RPBE-D3//r2SCAN+rVV10 run on Mo(NtBu)2(NMe2)2 adsorbed on hydroxylated anatase TiO2(001), with 4.7 terminal OH per nm², molecular adsorption, coverage 0.39 nm⁻² (remark: not checked against measurements; the real surface's reconstruction is left out) finished: ΔE_ads (negative means binding) = -1.65 eV
HSE06 on r2SCAN geometries run on InP (indium(III) phosphide) (F-43m, #216), interstitial He at the (110) antiphase boundary, with an in-plane translation away from the ideal structure, q = 0 (remark: not checked against measurements) finished: segregation energy at the lowest-energy site in the fault (negative = bound) = 0.003 eV, E_seg at the most stable site near the fault, negative for binding = -0.043 eV
ωB97M-V/SMD//B3LYP-D4 run on H3PO4-mediated hydrolytic Ge–Ge scission of GeH2(GeH3)-GeH3, a cluster model for germanium, in water, extra explicit H2O: 3, etchant: 1 mol/L, pathway: direct, no adduct (remark: this method missed its lab check; the change with temperature is unreliable; ωB97M-V's barriers for Ge and SiGe are far above those from measured etch rates) finished: ΔG‡(80 °C, largest rise from reactants or any earlier minimum) = 188.8 kJ/mol, log10 k (Eyring, per bond, k in s⁻¹, 80 °C, 1 M etchant) = -15.1, ΔG‡(160 °C, largest rise from reactants or any earlier minimum) = 204.6 kJ/mol, log10 k (Eyring, per bond, k in s⁻¹, 160 °C, 1 M etchant) = -11.7
r2SCAN+rVV10 run on Ru(0001)-p(2×2)-O (θ = 1/4, hcp sites), surface Ru atom (bonded to 9 Ru, and to Br of the adsorbate; 1.2 Å below the adsorbate-free surface's top heavy atom) beside reacted Br2 (split into 2 × Br (on Ru)), θ = 0.99 nm⁻² (remark: other products may be lower) finished: d_min(Ru–Ru) = 2.56 angstrom, length of the longest ruthenium–ruthenium bond = 2.74 angstrom, distance from surface Ru to the bonded Br atom of the adsorbate = 2.58 angstrom
scalar-relativistic r2SCAN run on pair of neutral In and W atoms in vacuum, lowest electronic state found, interaction energy divided by the bare nuclear Coulomb repulsion (remark: not checked against measurements; lacks spin-orbit coupling, which matters here) finished: φ(r = 1.8 Å) = 0.000325, φ(r = 2 Å) = 0.000127, φ(r = 2.2 Å) = 1.92e-05, φ(r = 2.4 Å) = -4.04e-05, φ(r = 2.6 Å) = -7.51e-05
RPBE//r2SCAN+rVV10 run on AlN(10-10), with one NH2 on each top Al and one H on each top N, after adsorbing 2.2 HCl per nm², reaction HCl(g) → HCl(surface, split or whole), 0.93 nm² cell (remark: not checked against measurements) finished: coverage-averaged reaction energy, 0 → this coverage = -1.07 eV, average reaction energy from 1.1 per nm² to this coverage = -1.05 eV
HSE run on InGaZnO4 (P2/m), Si on Ga's site next to a vacancy of In, with its cations ordered, in its lowest form at each charge (remark: not checked against measurements) finished: relaxation volume (charge state -2, electron reservoir at the VBM) = -2.7 Å3, trace of the relaxation volume tensor for q = -2, E_F at the CBM = -10.1 Å3, strain derivative of the defect formation energy, dE_f/dε, for biaxial tension in the (001) plane, q = -2, E_F at the VBM = 78 meV/%, formation energy change per unit tensile strain under [100] uniaxial stress, q = -2, E_F at the valence band maximum = 19 meV/%
r2SCAN+rVV10 run on HfO2 in the polar orthorhombic Pca2_1 structure with Al replacing 6.25% and Ce replacing 3.12% of the cations, charge-balanced by vacancies on 1.56% of the O sites, mechanically free, single Hf29Al2CeO63 SQS, monodomain, long axis as 1, polarization as 3, sign of P taken from the fluorite reference (remark: not checked against measurements) finished: piezoelectric stress coefficient e33 = -1.56 C/m2, piezoelectric stress coefficient e31 = -1.47 C/m2, piezoelectric stress coefficient e32 = -1.44 C/m2, piezoelectric stress coefficient e15 = -0.18 C/m2, piezoelectric stress coefficient e24 = 0.68 C/m2
harmonic transition-state theory on RPBE//rev-vdW-DF2 run on loss of one Cl atom from adsorbed NiCl2 to the surface, forming NiCl* and Cl*, on Si-terminated NiSi2(111) (remark: it probably has a faster way to split) finished: log10 k_fwd (s⁻¹) at 200 °C = 12.7, log10 k_fwd (s⁻¹) at 300 °C = 12.6, log10 k_fwd (s⁻¹) at 400 °C = 12.5, log10 of the reverse rate constant in s⁻¹ at 300 °C, per site at unit coverages = 4.4, base-10 logarithm of the reactive sticking coefficient at 300 °C = 0.0
r2SCAN+rVV10//rev-vdW-DF2 run on ScSi (scandium monosilicide) (Cmcm, #63), (130) slab, outer planes as cut: Sc/Si/Si/Sc at depths of 0.0/0.4/1.7/2.1 Å, axes: 4.0 × 9.9 × 3.7 Å (remark: not checked against measurements) finished: γ_surf = 2.5 J/m^2
r2SCAN+rVV10 run on amorphous Al2O3 with 7.2 OH per nm², reaction [C6H5S]* + MoCl5 → Cl* + [C6H5S]MoCl4 at a full inhibitor layer of benzenethiol (bound by PhSH + OH* → C6H5S* + H2O; 2.7 per nm²), 1.11 nm² cell (remark: not checked against measurements; a higher saddle may lie on the way; a lower path may exist; one patch of a glass that a learned potential made; the slab has a lower form; the top may be a constrained point on the way into the layer) finished: TS energy relative to separated reactants = -0.60 eV
rev-vdW-DF2 run on Ta(CH3)(NH3)Cl2 adsorbate on an ε-TaN(10-11) slab with N termination (remark: some starts fell apart, so it may be short-lived) finished: intramolecular Ta–N bond length of the adsorbed species = 2.31 angstrom